SevenNet-l3i5 (machine-learned potential) run on Cr6PdPtN2 (space group Fm-3m) finished: mean atomic volume = 11 Å^3/atom
hybrid DFT (HSE06) run on MgCd2Zn2S5 (space group Imm2, no. 44), under biaxial strain of -0.5% in the (001) plane finished: lattice parameter a = 3.965 angstrom, length of lattice vector b = 3.966 angstrom, unit cell dimension c = 28.65 angstrom, mass per unit volume = 3.981 g/cm3, mean NN distance = 2.431 angstrom, distance from cadmium to the closest atom in its first coordination shell = 2.526 angstrom
DFT (r2SCAN) run on MgCrCl6 (space group R-3, no. 148) finished: mean atomic volume = 21 Å^3/atom
hybrid DFT (HSE06) run on In3Sn2 (space group P-3m1, no. 164) finished: average DOS within approximately ±0.2 eV of the Fermi level = 0.457 states/eV per atom